First-principles data

When a rearranged form of amorphous Al2O3 with OH, after adsorbing 0.9 HF per nm² (1.11 nm² cell) is calculated with r2SCAN+rVV10 (remark: a rebuilt layer, which a real surface needn't reach; from a provisional projection; one patch of a glass that a learned potential made), the mean H-O ICOHP for added hydrogen bonded to 1 O is -9.00 eV and the ⟨ICOBI⟩(H–O), added H, CN_O = 1 is 0.69.